Calculated properties

Substitutional lead on the aluminum site (11-fold site) in delta-Al3Pd2 (site fraction 1/27) was studied in r2SCAN, where its unit cell dimension a equals 4.238 Å, its c-axis lattice parameter equals 5.190 Å, its mean distance between the dopant and its 11 nearest neighbours equals 2.919 Å and its relative change in mean atomic volume equals 1.530 %. Substitutional chlorine on the tellurium site in ordered YTe0.5Se0.5 [P4mm] (site fraction 1/8) was studied in PBEsol, where its substitution energy E_sub equals -0.05 eV. Mg2GeO4 [Pbam] was studied in LDA (remark: doubtful: it includes the strain energy of another functional's geometry), where its formation energy per atom equals -2.65 eV/atom. Within HSE06, the (11-20) surface of Cd4ZnS4Se [R3m] (8.2 Å film) is found to have an average distance from each atom to its closest neighbor of 2.442 Å, an extent of the slab's atomic coordinates along the surface normal of 6.553 Å and a closest atom–atom distance of 2.267 Å. Substitutional manganese on the vanadium site (site 1 of 2) in GaV4SiN2 [P-6m2] (site fraction 1/16) was studied in SevenNet-l3i5 (machine-learned potential), where its substitution energy E_sub equals 1.05 eV. AuMoTi2(110) [Fm-3m] (6.7 Å slab) was studied in r2SCAN, where its vacuum work function equals 4.44 eV. Within r2SCAN, a neutral copper-on-ruthenium antisite in CuRuO4 [Pnc2] (24-atom host supercell) is found to have an average nearest-neighbor outward relaxation at the defect site of 0.061 Å and a largest host-atom relaxation distance of 0.134 Å. Within HSE06, the (11-20) surface of MgHf2Ni4Al [P-3m1] (10.3 Å film) is found to have a vacuum work function of 4.17 eV. V substituting for Nb in TaNb2MoCo8 [P-4m2] (1 in 4) was studied in PBEsol, where its substitution energy E_sub equals 0.34 eV. Within DD-PBE0, PbCdSeTe [R3m] is found to have a calculated max. energy gap near EF of 1.788 eV and a calculated energy separation between the highest filled and lowest empty states of 1.788 eV. Within r2SCAN, substitutional nitrogen on the selenium site (site 5 of 5) in ZrSSe [P3m1] (site fraction 1/15) is found to have a calculated energy separation between the highest filled and lowest empty states of 0.000 eV. Within HSE06, ordered Sr0.2Ca0.8S(100) [C2/m] (5.8 Å slab) is found to have a conduction band minimum below the vacuum level of 3.01 eV. TiSi3C4 [Cm] was studied in LDA, where its calculated min. direct gap equals 1.915 eV. Within PET-OMat-S (machine-learned potential), Sn2BiSbTe5 [Cm] (remark: without LO-TO splitting) is found to have a highest optical phonon frequency at Γ of 134 cm⁻¹. Within WC, the (010) surface of Ca2ZnNAs [P21/m] (3.8 Å film) is found to have a calculated min. direct gap of 0.975 eV. A neutral Sc interstitial in Sc3IrO7 [C2221] (44-atom cell, from the pure elements) was studied in MACE-MPA-0 (machine-learned potential) (remark: not the ground state), where its defect formation energy equals -5.26 eV. Within HSE06, a neutral Sr vacancy (5-fold site) in Sr2HgP2 [Cmc21] (30-atom cell, from the pure elements) (remark: doubtful: it includes the strain energy of another functional's geometry) is found to have a defect formation energy of 5.10 eV. Substitutional sulfur on the oxygen site (site 3 of 3) in double perovskite WNiCa2O6 (site fraction 1/24) was studied in WC, where its net spin magnetic moment per cell equals 8 Bohr magnetons and its maximum local spin moment equals 1.557 Bohr magnetons. AlCo8Nb3 [P3m1] was studied in PBEsol+DMFT, where its largest long-lived d-shell local moment in the paramagnetic state equals 0.297 Bohr magnetons and its largest unscreened (instantaneous) d-shell local moment equals 1.751 Bohr magnetons. Substitutional cadmium on the tin site in SnTi3 [Pm-3m] (site fraction 1/8) was studied in HSE06, where its N(E) within ~0.4 eV of EF equals 0.909 states/eV per atom. Within HSE06, a free-standing 2D crystal of GeBi2S2Te2 [R3m] (thickness 1 layer) is found to have a calculated min. direct gap of 1.574 eV. Substitutional tungsten on the plutonium site in rock-salt PuSb (12.5% W doping) was studied in PBEsol, where its unit cell dimension a equals 6.060 Å, its mean distance between the dopant and its 6 nearest neighbours equals 2.843 Å and its relative change in mean atomic volume equals -4.619 %. RuBC [Amm2] was studied in PBEsol, where its atomic volume equals 8.9 Å^3/atom. Pd6Fe2V [Fmmm] was studied in MS0 (remark: doubtful), where its net magnetization equals 0.65 μB/atom.